Relaxed structures from a DFT study of an As vacancy near the interface of HfO2 on In-terminated InAs(001)

They can include metastable forms and reference structures, such as a clean host or a free molecule. Learned potentials proposed many of the starting structures, and made any amorphous part.

A periodic cell (As79H4Hf84In96O190, net moment 1 μB), relaxed in HSE06:
453
Lattice="12.2171 12.2171 0 -12.2171 12.2171 0 -0.5656 0.4822 28.2393" pbc="T T T"
O -11.313 12.963 0.045
O 0.888 12.969 0.045
In -0.177 14.987 0.247
In -6.308 15.505 0.224
In 5.904 15.516 0.227
In -0.165 2.762 0.25
In -3.612 6.89 0.412
In -3.606 19.103 0.414
In -2.913 11.896 0.457
In 9.311 11.895 0.455
In -9.342 12.335 0.74
In 2.873 12.352 0.724
In 2.732 6.535 0.774
In 2.726 18.764 0.783
As -1.57 7.96 1.623
As -1.562 20.17 1.627
As 1.214 4.626 1.739
As -4.847 4.916 1.736
As 1.201 16.854 1.744
As -4.837 17.121 1.733
As -4.854 10.794 1.793
As 7.369 10.791 1.792
As -7.7 8.032 1.878
As 4.521 8.025 1.867
As -1.835 13.832 1.859
As 10.39 13.828 1.858
As -7.637 13.899 1.932
As 4.57 13.912 1.934
As 1.326 10.717 2.031
As 1.327 22.919 2.043
In -0.329 6.219 3.206
In -0.327 18.443 3.239
In 2.902 3.226 3.265
In -3.204 9.284 3.261
In 9.028 9.285 3.258
In -3.357 15.5 3.284
In 2.896 15.466 3.265
In 8.862 15.505 3.267
In -6.327 6.35 3.387
In 5.887 6.333 3.369
In -6.239 12.329 3.447
In -0.216 12.348 3.374
In 5.978 12.335 3.429
In 12.01 12.343 3.379
In 2.9 9.284 3.501
In 2.906 21.501 3.532
As 1.368 1.692 4.819
As -1.776 4.723 4.827
As 4.358 4.768 4.848
As 1.274 7.677 4.812
As 1.339 13.94 4.814
As 1.275 19.898 4.848
As -4.724 7.822 4.876
As 7.5 7.801 4.852
As -1.776 10.841 4.874
As 10.447 10.837 4.88
As -4.759 13.934 4.911
As 7.456 13.938 4.892
As -1.783 16.936 4.855
As 4.345 17.004 4.859
As -7.78 10.854 4.997
As 4.428 10.851 4.969
In -0.19 3.198 6.324
In -0.238 9.241 6.312
In -0.203 21.504 6.35
In 2.774 6.207 6.38
In -3.249 6.259 6.396
In 6.001 9.314 6.405
In -9.362 12.413 6.417
In -3.251 12.372 6.433
In 2.852 12.438 6.359
In 8.966 12.382 6.415
In -6.344 15.448 6.391
In -0.197 15.423 6.372
In 5.882 15.463 6.368
In -3.277 18.466 6.415
In 2.809 18.466 6.43
In -6.232 9.316 6.464
As 4.418 7.714 7.844
As 1.29 10.837 7.816
As -1.685 1.677 7.892
As 1.276 4.72 7.932
As -1.687 7.746 7.931
As -1.687 13.873 7.931
As 4.345 13.951 7.919
As -4.846 16.983 7.941
As 7.397 16.988 7.907
As -1.726 19.992 7.91
As 4.383 19.998 7.912
As 1.352 23.018 7.88
As -4.713 10.83 8.017
As 7.477 10.834 7.981
As -7.866 13.953 7.959
As 1.271 16.968 7.963
In 3.117 9.54 9.125
In -3.211 3.262 9.344
In -6.325 12.388 9.427
In 5.88 12.395 9.396
In -3.252 15.441 9.372
In -0.18 24.531 9.392
In 2.838 3.288 9.494
In 5.834 6.247 9.535
In -9.335 9.306 9.453
In -3.155 9.255 9.515
In -0.214 12.27 9.459
In 2.822 15.465 9.47
In -0.225 18.528 9.508
In 5.885 18.505 9.472
In -3.214 21.474 9.499
In -0.066 6.367 9.552
As 7.462 13.939 10.813
As 1.269 1.682 10.912
As -1.782 4.83 10.937
As -4.768 13.933 10.877
As 1.273 13.882 10.915
As -4.787 7.771 11.03
As -7.797 10.813 10.971
As 4.413 10.808 10.988
As -1.819 17.01 10.967
As 4.302 17.045 11.01
As -4.809 19.983 11.033
As 1.331 20.055 11.041
As -1.568 22.921 10.978
As 4.114 4.991 11.096
As -1.428 10.549 11.064
In -3.182 12.204 12.183
In 8.955 12.264 12.185
In 5.984 15.52 12.318
In -6.326 15.601 12.303
In -0.312 3.214 12.378
In -9.408 12.352 12.372
In 2.796 12.352 12.401
In -0.291 15.422 12.384
In -3.288 6.258 12.602
In 2.341 6.737 12.591
In -6.27 9.321 12.582
In 5.948 9.296 12.621
In -3.304 18.487 12.617
In 2.791 18.56 12.64
In 0.277 9.021 12.832
In -0.025 21.563 12.76
As -7.753 13.91 13.655
As -1.978 13.899 13.731
As 4.494 13.88 13.662
As 10.22 13.909 13.735
As -4.522 10.811 13.906
As 7.703 10.8 13.913
As 1.198 4.663 13.982
As 1.244 16.822 14.013
As -4.901 16.91 14.122
As 7.343 16.893 14.124
As -1.659 7.635 14.191
As -7.92 7.949 14.181
As 4.236 7.97 14.165
As -10.718 11.049 14.232
As -1.648 19.881 14.171
As 1.532 11.027 14.26
In -6.238 12.378 15.104
In 6.001 12.361 15.122
In -9.173 15.429 15.184
In 3.086 15.384 15.221
In -0.404 0.429 15.309
In -0.38 12.634 15.299
In -0.735 5.519 15.517
In -3.688 14.948 15.483
In 8.522 14.931 15.505
In -0.693 17.768 15.511
In -6.668 18.321 15.459
In 5.597 18.298 15.484
In -2.828 9.506 15.631
In -2.821 21.687 15.679
In -8.983 9.73 15.941
In 3.263 9.745 15.954
O -1.15 10.802 16.033
O -1.158 23.021 16.038
O -2.166 4.122 16.143
O 3.894 4.914 16.055
O -2.128 16.352 16.103
O 3.922 17.114 16.057
O -7.072 10.835 16.211
O 5.175 10.833 16.241
O -5.538 13.916 16.426
O 6.68 13.915 16.44
O 2.7 13.946 16.594
O -9.552 13.986 16.561
O -0.172 1.977 16.798
O -0.158 14.191 16.792
H -3.956 9.309 16.92
H 8.221 9.324 16.926
O -2.813 13.943 17.181
O 9.405 13.918 17.198
O 1.58 9.276 17.311
O 1.574 21.495 17.305
O 5.618 6.335 17.622
O -1.292 8.348 17.601
O 5.627 18.549 17.632
O -1.307 20.573 17.585
O -0.442 5.363 17.691
O -3.778 6.537 17.662
Hf -0.271 10.103 17.728
O -0.432 17.594 17.68
O -3.779 18.764 17.654
Hf -0.273 22.333 17.732
Hf -1.52 3.222 17.838
O -8.087 9.072 17.799
O 4.135 9.071 17.814
Hf -1.508 15.448 17.815
Hf -10.769 13.927 18.018
Hf 1.45 13.911 18.025
Hf 3.866 5.3 18.062
Hf 3.87 17.518 18.065
Hf -6.534 10.377 18.168
Hf 5.687 10.374 18.19
O 0.795 11.947 18.303
O -11.427 11.952 18.299
Hf -6.37 14.046 18.266
Hf 5.844 14.042 18.28
O -7.519 15.588 18.303
O 4.7 15.588 18.313
Hf -1.975 6.724 18.505
O -4.679 11.405 18.513
O 7.539 11.399 18.536
O -7.302 12.301 18.485
O 4.916 12.298 18.503
O 2.283 16.151 18.549
Hf -1.977 18.945 18.503
O 2.279 3.929 18.551
O -2.096 10.905 18.604
O 10.12 10.9 18.618
O 2.295 6.548 18.691
O 2.297 18.768 18.682
Hf -3.135 12.721 18.791
Hf 9.081 12.715 18.81
Hf -5.134 6.816 18.99
O -5.302 8.894 18.976
O 6.914 8.888 18.995
Hf -5.141 19.029 18.978
Hf 2.578 8.69 19.079
O -2.47 16.81 19.136
Hf 2.58 20.908 19.076
O 0.108 3.091 19.202
O -2.474 4.589 19.158
O 0.11 15.315 19.194
O -4.658 14.256 19.258
O 7.556 14.252 19.27
Hf 0.77 5.166 19.436
Hf 0.774 17.386 19.431
O -2.184 14.346 19.635
O 0.466 9.619 19.672
Hf -3.575 9.97 19.712
Hf 8.641 9.964 19.728
O -9.604 13.532 19.66
O 2.61 13.534 19.672
O 10.027 14.342 19.652
O 0.466 21.838 19.671
O -9.316 10.603 19.755
O 2.902 10.601 19.763
O -3.201 7.788 19.862
O -3.197 20.003 19.864
O 4.356 5.135 20.039
O -0.463 6.857 19.98
O 4.355 17.357 20.04
O -0.461 19.079 19.973
O -4.98 5.089 20.085
O -4.976 17.306 20.074
O -7.886 7.934 20.184
O 4.333 7.929 20.19
O -6.875 10.471 20.229
O 5.34 10.469 20.25
Hf -8.733 15.449 20.219
Hf 3.481 15.451 20.223
Hf -3.748 15.73 20.312
Hf 8.462 15.728 20.326
Hf -11.001 11.503 20.393
Hf 1.215 11.499 20.396
Hf -7.981 12.141 20.448
O -7.159 14.12 20.414
O 5.054 14.122 20.425
Hf 4.235 12.139 20.462
O -0.484 12.533 20.585
O 11.731 12.531 20.592
O 9.003 11.847 20.747
O -3.211 11.853 20.725
O 2.14 4.908 20.984
O 2.139 17.132 20.982
Hf -0.686 2.383 21.11
O 1.832 7.864 21.102
Hf -0.684 14.601 21.1
O 1.833 20.083 21.097
O -2 9.541 21.233
O -1.999 21.754 21.241
Hf -0.063 8.423 21.263
Hf -0.063 20.641 21.262
O -0.293 4.539 21.397
Hf 3.457 6.52 21.409
O -0.292 16.759 21.391
Hf 3.458 18.743 21.41
O -5.344 7.322 21.471
Hf -6.607 8.922 21.494
Hf 5.611 8.914 21.502
O -5.342 19.532 21.479
O -4.549 9.778 21.691
O 7.669 9.77 21.7
O 1.213 2.527 21.842
O -9.578 12.187 21.81
O 2.634 12.185 21.818
O 1.215 14.748 21.838
O -6.422 12.356 21.905
O 5.795 12.36 21.913
O -2.5 3.25 21.99
Hf -3.348 7.971 22.01
O -5.249 15.517 22.019
O -2.496 15.464 21.978
O 6.964 15.521 22.03
O -3.341 18.079 22.046
Hf -3.347 20.178 22.014
O -3.343 5.871 22.05
Hf -1.653 11.518 22.08
Hf 10.567 11.515 22.09
O 0.387 10.452 22.168
O 0.39 22.668 22.168
Hf -5.318 5.322 22.328
O -8.491 15.125 22.262
O 3.723 15.133 22.268
Hf -5.319 17.534 22.325
O -7.224 17.837 22.512
O 4.994 17.846 22.513
Hf -6.709 14.188 22.589
Hf 5.504 14.192 22.598
O -1.058 1.176 22.71
O -1.365 7.462 22.654
O -1.051 13.394 22.704
O -1.362 19.673 22.652
Hf -1.662 5.103 22.81
O -7.997 8.072 22.774
O 4.222 8.064 22.781
Hf -1.659 17.319 22.808
Hf 1.412 4.47 22.876
Hf 1.416 16.688 22.874
O -6.636 10.112 23.231
O 5.578 10.112 23.235
Hf -5.076 11.419 23.166
Hf 7.141 11.417 23.169
Hf -9.895 13.677 23.219
Hf 2.317 13.68 23.219
O 2.722 5.895 23.301
O 2.724 18.113 23.301
O -3.193 12.259 23.403
O 9.027 12.252 23.427
O 0.077 5.634 23.828
O 0.081 17.848 23.827
O -3.617 8.074 23.974
Hf -2.39 14.166 23.98
Hf 9.829 14.166 23.993
O -3.615 20.286 23.976
O -1.141 3.522 24.133
O -1.383 10.635 24.052
O -8.133 13.278 24.09
O -5.518 13.293 24.082
O 4.078 13.283 24.094
O 6.697 13.293 24.088
O -1.143 15.739 24.129
O -1.378 22.844 24.056
O 1.886 3.171 24.316
O -5.352 5.353 24.343
O -11.202 12.648 24.35
O 1.881 15.388 24.318
O -5.348 17.57 24.338
Hf 4.511 6.164 24.418
Hf 0.712 10.604 24.379
O 1.016 12.65 24.356
Hf 4.513 18.378 24.422
Hf 0.719 22.819 24.38
Hf -7.958 9.263 24.556
Hf 4.257 9.263 24.56
O -2.391 5.75 24.682
O 0.375 8.6 24.709
O -9.476 10.59 24.709
O 2.737 10.589 24.713
O -2.388 17.967 24.681
O 0.38 20.814 24.708
Hf -1.633 7.839 24.802
Hf -1.629 20.057 24.802
O -3.835 15.245 24.896
O 8.38 15.245 24.902
O -4.468 10.546 24.968
O 7.744 10.54 24.971
O -6.463 7.827 25.059
O 5.752 7.826 25.063
O 3.181 7.66 25.264
O 3.185 19.877 25.266
O -8.091 16.776 25.408
O 4.126 16.773 25.409
O -1.587 13.169 25.523
O 10.636 13.166 25.531
Hf -0.638 4.82 25.715
Hf -4.743 8.588 25.722
Hf 7.475 8.583 25.724
Hf -2.612 11.209 25.665
Hf 9.601 11.207 25.66
Hf -0.635 17.037 25.711
Hf -3.966 4.881 25.883
Hf -3.963 17.097 25.878
O -2.529 9.139 26.041
Hf -8.311 12.256 25.994
Hf 3.902 12.254 25.996
Hf -5.214 14.044 25.953
Hf 7 14.044 25.959
O -2.528 21.354 26.041
Hf 1.339 7.383 26.11
O -7.186 10.437 26.061
O 5.027 10.436 26.064
Hf 1.343 19.6 26.111
O 1.369 5.351 26.184
O -0.689 6.829 26.243
O 1.371 17.569 26.184
O -0.686 19.045 26.243
Hf 2.541 3.684 26.284
O 0.219 11.123 26.328
Hf -11.87 13.23 26.295
Hf 0.337 13.232 26.295
Hf 2.538 15.9 26.285
O 0.234 23.339 26.33
O -9.789 13.671 26.482
O 2.422 13.667 26.496
O 0.263 3.134 26.576
O -4.133 6.762 26.624
O 0.264 15.354 26.575
O -4.131 18.975 26.625
O -3.995 12.715 26.66
O 8.221 12.714 26.66
O -6.933 13.465 26.678
O 5.28 13.464 26.679
O -2.185 4.351 26.966
O -5.314 15.86 26.971
O 6.9 15.861 26.976
O -2.182 16.566 26.965
H 2.877 6.719 27.428
H 2.874 18.934 27.439
O -5.305 8.903 27.664
O 6.916 8.899 27.666
O -2.131 11.176 27.68
O 10.091 11.175 27.676
O 0.992 8.454 27.76
O 0.993 20.675 27.758
O -8.71 11.503 27.862
O 3.509 11.505 27.867
O -8.816 16.276 27.975
O 3.395 16.277 27.976
In -0.397 10.036 28.192
In -7.039 10.119 28.22
In 5.181 10.118 28.22
In -0.391 22.257 28.192

A periodic cell (As79H4Hf84In96O190, charge -1), relaxed in HSE06:
453
Lattice="12.2171 12.2171 0 -12.2171 12.2171 0 -0.5656 0.4822 28.2393" pbc="T T T"
O -11.311 12.957 0.044
O 0.912 12.972 0.049
In -6.308 15.508 0.231
In 5.906 15.509 0.236
In -0.164 2.762 0.256
In -0.147 14.984 0.261
In -3.615 6.884 0.414
In -3.598 19.107 0.414
In -2.911 11.901 0.451
In 9.309 11.891 0.464
In -9.347 12.323 0.747
In 2.733 6.533 0.776
In 2.875 12.334 0.757
In 2.728 18.763 0.789
As -1.572 7.956 1.62
As -1.565 20.178 1.644
As 1.208 4.629 1.74
As -4.848 4.911 1.743
As -4.827 17.125 1.726
As -4.86 10.801 1.779
As 7.366 10.79 1.8
As -1.834 13.841 1.846
As 1.212 16.853 1.761
As -7.7 8.031 1.885
As 4.516 8.027 1.868
As 10.39 13.825 1.863
As -7.642 13.892 1.924
As 4.57 13.909 1.945
As 1.316 10.704 2.044
As 1.319 22.917 2.058
In -0.314 6.237 3.223
In -3.215 9.285 3.245
In -0.327 18.445 3.248
In 2.897 3.219 3.256
In 9.015 9.283 3.284
In -3.352 15.505 3.285
In 2.897 15.452 3.296
In 8.863 15.502 3.279
In -6.332 6.342 3.398
In 5.902 6.342 3.365
In -6.24 12.33 3.446
In 5.974 12.329 3.446
In 12.004 12.346 3.401
In -0.216 12.363 3.37
In 2.889 9.267 3.521
In 2.905 21.501 3.543
As 1.365 1.702 4.829
As -1.772 4.726 4.824
As 4.376 4.753 4.811
As 1.272 7.673 4.845
As -1.803 10.864 4.834
As 1.348 13.919 4.836
As -4.728 7.826 4.871
As 7.477 7.815 4.877
As 10.437 10.844 4.902
As -4.76 13.937 4.904
As 7.456 13.934 4.904
As -1.782 16.937 4.861
As 4.355 16.992 4.882
As 1.276 19.897 4.86
As 4.421 10.845 4.971
As -7.779 10.859 5.003
In -0.187 3.217 6.342
In -0.251 9.315 6.293
In 2.847 6.197 6.373
In -3.253 6.259 6.389
In -9.359 12.425 6.426
In -3.252 12.379 6.429
In 2.839 12.387 6.404
In -0.198 15.412 6.375
In 5.888 15.442 6.406
In -6.339 15.454 6.386
In -3.287 18.469 6.416
In 2.81 18.457 6.442
In -0.206 21.505 6.361
In -6.228 9.32 6.47
In 5.946 9.306 6.455
In 8.952 12.387 6.45
As 1.317 10.78 7.84
As -1.682 1.694 7.906
As 1.297 4.745 7.916
As -1.706 7.786 7.877
As 4.356 7.753 7.881
As -1.688 13.869 7.935
As 4.336 13.925 7.936
As -4.85 16.984 7.946
As 7.41 16.992 7.918
As -1.729 19.99 7.915
As 4.385 20 7.914
As 1.355 23.024 7.883
As -4.709 10.836 8.019
As 7.462 10.822 7.997
As -7.867 13.972 7.966
As 1.272 16.955 7.969
In -3.142 3.337 9.378
In 0.212 6.704 9.384
In 2.457 8.893 9.368
In -0.203 12.228 9.421
In 5.774 12.277 9.426
In -6.322 12.396 9.423
In -3.254 15.44 9.368
In -0.176 24.539 9.398
In 2.837 3.319 9.506
In 5.794 6.264 9.501
In -9.332 9.309 9.454
In -3.138 9.264 9.52
In 2.811 15.438 9.484
In -0.226 18.52 9.506
In 5.886 18.504 9.476
In -3.227 21.464 9.51
As 7.445 13.933 10.742
As -1.593 5.007 10.836
As 4.2 10.584 10.846
As 1.274 1.695 10.913
As 1.271 13.838 10.917
As -4.763 13.93 10.882
As -4.775 7.768 11.026
As -7.792 10.817 10.971
As -1.816 17.003 10.969
As 4.304 17.031 11.007
As -4.831 19.975 11.029
As 1.333 20.052 11.036
As -1.576 22.93 10.975
As 4.11 5.015 11.123
As -1.401 10.531 11.081
In -3.161 12.193 12.17
In 8.949 12.308 12.154
In -0.299 3.284 12.336
In 2.832 12.261 12.346
In 6.001 15.493 12.296
In -6.327 15.609 12.295
In -9.406 12.36 12.37
In -0.28 15.403 12.369
In 5.876 9.343 12.534
In -3.22 6.253 12.55
In -6.264 9.312 12.575
In -3.307 18.496 12.604
In 2.797 18.552 12.629
In -0.028 21.567 12.746
In 2.397 6.756 12.772
In 0.333 8.979 12.911
As 4.484 13.854 13.62
As -7.746 13.911 13.654
As -1.97 13.891 13.729
As 10.235 13.95 13.7
As 7.672 10.819 13.848
As -4.521 10.815 13.897
As 1.206 4.643 14.027
As 1.243 16.818 14.004
As -4.889 16.901 14.118
As 7.37 16.89 14.084
As -1.67 7.64 14.213
As -7.915 7.94 14.178
As 4.314 7.989 14.225
As -10.718 11.05 14.225
As -1.652 19.889 14.165
As 1.547 11.04 14.277
In -6.236 12.377 15.101
In 5.996 12.368 15.105
In -9.157 15.416 15.204
In 3.09 15.366 15.19
In -0.406 0.443 15.283
In -0.371 12.631 15.299
In -0.743 5.524 15.523
In -3.68 14.941 15.475
In 8.529 14.934 15.49
In -0.696 17.768 15.502
In -6.626 18.309 15.482
In 5.612 18.276 15.461
In -2.846 9.521 15.628
In -2.857 21.741 15.599
In -8.981 9.728 15.931
In 3.266 9.759 15.96
O -1.157 10.804 16.04
O 3.939 17.09 16.042
O -1.171 23.037 16.025
O 3.917 4.909 16.062
O -2.124 16.349 16.102
O -2.172 4.125 16.15
O -7.07 10.834 16.211
O 5.191 10.843 16.244
O -5.538 13.911 16.43
O 6.681 13.916 16.432
O -9.53 13.967 16.578
O 2.709 13.95 16.59
O -0.166 1.98 16.79
O -0.153 14.192 16.794
H -3.958 9.328 16.932
H 8.248 9.34 16.902
O -2.813 13.941 17.183
O 9.41 13.915 17.189
O 1.578 9.275 17.319
O 1.574 21.498 17.297
O 5.625 6.332 17.643
O -1.29 8.351 17.62
O 5.631 18.54 17.618
O -1.289 20.566 17.594
O -0.444 5.365 17.699
O -3.776 6.539 17.663
Hf -0.272 10.105 17.73
O -0.431 17.591 17.677
O -3.777 18.763 17.657
Hf -0.284 22.329 17.715
Hf -1.518 3.22 17.835
O -8.087 9.07 17.795
O 4.135 9.083 17.822
Hf -1.506 15.446 17.813
Hf -10.77 13.917 18.016
Hf 1.458 13.917 18.021
Hf 3.873 17.509 18.047
Hf 3.87 5.301 18.066
Hf -6.534 10.375 18.166
Hf 5.692 10.378 18.188
O -11.428 11.951 18.298
O 0.799 11.952 18.309
Hf -6.372 14.042 18.265
Hf 5.849 14.038 18.271
O -7.518 15.587 18.309
O 4.706 15.585 18.314
Hf -1.975 6.724 18.511
O -4.68 11.402 18.518
O 7.542 11.404 18.535
O -7.302 12.298 18.486
O 4.916 12.299 18.506
O 2.286 16.145 18.541
Hf -1.972 18.945 18.497
O 2.28 3.931 18.551
O -2.096 10.908 18.612
O 10.123 10.899 18.613
O 2.298 6.55 18.695
O 2.301 18.764 18.669
Hf -3.136 12.721 18.793
Hf 9.086 12.715 18.802
Hf -5.138 6.812 18.983
O -5.304 8.89 18.977
O 6.923 8.893 18.989
Hf -5.132 19.033 18.989
Hf 2.578 8.694 19.081
O -2.471 16.806 19.135
Hf 2.577 20.907 19.064
O 0.11 3.089 19.202
O -2.474 4.587 19.16
O 0.111 15.316 19.195
O -4.661 14.253 19.26
O 7.56 14.253 19.263
Hf 0.772 5.166 19.434
Hf 0.777 17.384 19.424
O -2.184 14.343 19.637
O 10.028 14.341 19.648
O 0.466 9.624 19.678
Hf -3.575 9.968 19.713
Hf 8.645 9.967 19.726
O -9.608 13.529 19.662
O 2.614 13.539 19.672
O 0.463 21.837 19.661
O -9.317 10.599 19.751
O 2.904 10.602 19.772
O -3.203 7.788 19.866
O -3.192 20.003 19.864
O 4.355 5.132 20.044
O -0.462 6.857 19.987
O 4.356 17.361 20.027
O -0.459 19.073 19.972
O -4.98 5.089 20.084
O -4.973 17.305 20.08
O -7.885 7.934 20.18
O 4.336 7.929 20.193
O -6.877 10.468 20.228
Hf -8.736 15.448 20.219
Hf 3.49 15.452 20.217
O 5.345 10.47 20.252
Hf -3.748 15.728 20.311
Hf 8.462 15.727 20.324
Hf -11.004 11.499 20.385
Hf 1.215 11.503 20.396
Hf -7.983 12.137 20.448
O -7.164 14.117 20.417
O 5.06 14.121 20.427
Hf 4.237 12.14 20.464
O -0.486 12.533 20.592
O 11.732 12.531 20.59
O 9.008 11.849 20.741
O -3.214 11.853 20.732
O 2.138 4.909 20.985
O 2.143 17.127 20.975
Hf -0.684 2.383 21.107
O 1.834 7.867 21.105
Hf -0.686 14.603 21.102
O 1.833 20.08 21.087
O -2.002 9.541 21.237
O -1.998 21.756 21.238
Hf -0.062 8.425 21.265
Hf -0.063 20.641 21.253
O -0.293 4.537 21.397
Hf 3.456 6.52 21.409
O -0.29 16.76 21.393
Hf 3.459 18.741 21.4
O -5.345 7.321 21.476
Hf -6.609 8.92 21.492
Hf 5.611 8.916 21.504
O -5.339 19.534 21.473
O -4.551 9.777 21.692
O 7.67 9.773 21.701
O 1.215 2.527 21.84
O -9.581 12.184 21.808
O 2.635 12.19 21.819
O 1.209 14.745 21.845
O -6.422 12.354 21.903
O 5.796 12.359 21.917
O -2.499 3.248 21.988
O -3.342 5.869 22.049
Hf -3.349 7.969 22.011
O -5.252 15.517 22.02
O -2.497 15.47 21.976
O 6.965 15.52 22.03
Hf -3.346 20.182 22.014
Hf -1.653 11.518 22.083
Hf 10.568 11.516 22.087
O -3.342 18.085 22.051
O 0.387 10.454 22.172
O 0.389 22.665 22.164
Hf -5.318 5.321 22.327
O -8.493 15.127 22.263
O 3.722 15.132 22.264
Hf -5.317 17.533 22.325
O -7.222 17.843 22.51
O 4.993 17.841 22.506
Hf -6.711 14.186 22.587
Hf 5.504 14.191 22.599
O -1.054 1.176 22.709
O -1.365 7.463 22.656
O -1.062 13.397 22.704
O -1.36 19.677 22.651
Hf -1.662 5.102 22.81
O -7.998 8.068 22.771
O 4.223 8.066 22.784
Hf -1.66 17.32 22.808
Hf 1.413 4.47 22.876
Hf 1.414 16.689 22.869
O -6.641 10.112 23.229
O 5.581 10.111 23.24
Hf -5.077 11.417 23.164
Hf 7.142 11.418 23.173
Hf -9.898 13.675 23.217
Hf 2.317 13.682 23.223
O 2.724 5.894 23.301
O 2.722 18.116 23.292
O -3.193 12.253 23.417
O 9.027 12.255 23.418
O 0.078 5.632 23.828
O 0.08 17.847 23.827
O -3.619 8.072 23.975
Hf -2.389 14.165 23.991
Hf 9.828 14.165 23.989
O -3.614 20.292 23.976
O -1.143 3.522 24.133
O -1.381 10.632 24.056
O -8.135 13.275 24.086
O -5.52 13.293 24.079
O 4.083 13.286 24.093
O 6.699 13.292 24.091
O -1.148 15.74 24.131
O -1.381 22.844 24.054
O 1.883 3.168 24.315
O -5.353 5.352 24.34
O -11.203 12.645 24.349
O 1.879 15.394 24.315
O -5.353 17.574 24.338
Hf 4.516 6.163 24.418
Hf 0.714 10.604 24.381
O 1.009 12.65 24.351
Hf 4.509 18.38 24.414
Hf 0.714 22.817 24.379
Hf -7.961 9.262 24.555
Hf 4.257 9.263 24.564
O -2.392 5.749 24.681
O 0.375 8.6 24.711
O -9.479 10.588 24.707
O 2.739 10.592 24.712
O -2.388 17.971 24.678
O 0.38 20.814 24.711
Hf -1.634 7.84 24.803
Hf -1.629 20.058 24.802
O -3.841 15.248 24.892
O 8.38 15.244 24.901
O -4.475 10.542 24.968
O 7.748 10.545 24.975
O -6.466 7.825 25.055
O 5.753 7.828 25.067
O 3.181 7.66 25.265
O 3.181 19.876 25.263
O -8.092 16.774 25.403
O 4.122 16.775 25.401
O -1.582 13.168 25.528
O 10.635 13.166 25.528
Hf -0.64 4.818 25.716
Hf -4.747 8.585 25.724
Hf 7.476 8.585 25.727
Hf -2.618 11.209 25.66
Hf 9.607 11.208 25.668
Hf -0.639 17.037 25.713
Hf -3.966 4.879 25.883
Hf -3.962 17.097 25.882
O -2.533 9.139 26.041
Hf -8.317 12.253 25.992
Hf 3.903 12.257 26.001
Hf -5.22 14.045 25.951
Hf 7.004 14.043 25.962
O -2.526 21.354 26.043
Hf 1.34 7.381 26.111
O -7.192 10.432 26.061
O 5.026 10.436 26.07
Hf 1.341 19.6 26.117
O 1.367 5.349 26.183
O -0.69 6.828 26.243
O 1.368 17.569 26.189
O -0.688 19.046 26.244
Hf 2.541 3.683 26.282
O 0.231 11.124 26.333
Hf -11.87 13.23 26.295
Hf 0.346 13.229 26.299
Hf 2.539 15.901 26.282
O 0.226 23.338 26.329
O -9.791 13.673 26.474
O 2.424 13.675 26.474
O 0.26 3.133 26.577
O -4.136 6.759 26.623
O 0.26 15.353 26.576
O -4.129 18.979 26.624
O -3.996 12.719 26.652
O 8.225 12.714 26.666
O -6.935 13.456 26.675
O 5.284 13.464 26.682
O -2.189 4.351 26.965
O -5.318 15.859 26.969
O 6.901 15.86 26.977
O -2.191 16.574 26.958
H 2.874 6.718 27.426
H 2.872 18.938 27.44
O -5.311 8.896 27.663
O 6.92 8.903 27.667
O -2.13 11.181 27.673
O 10.09 11.174 27.682
O 0.991 8.453 27.759
O 0.99 20.674 27.764
O -8.724 11.496 27.856
O 3.507 11.512 27.869
O -8.813 16.279 27.97
O 3.402 16.277 27.97
In -0.399 10.035 28.196
In -7.045 10.117 28.22
In 5.179 10.116 28.227
In -0.393 22.257 28.202
